Compound & Space group & Functional & Remark & Formation energy [eV per atom] \\
\hline
FeCoNi & P4/mmm & GGA-PBEsol & - & 0.01 \\
Ca$_2$ZrSnN$_4$ & P2/m & revTPSS & doubtful: it includes the strain energy of another functional's geometry & -1.05 \\
phi-AgIn2 & I4/mcm & GGA-PBEsol & - & -0.06 \\
SnPb5Se8 & C2/m & rVV10 & - & -0.40 \\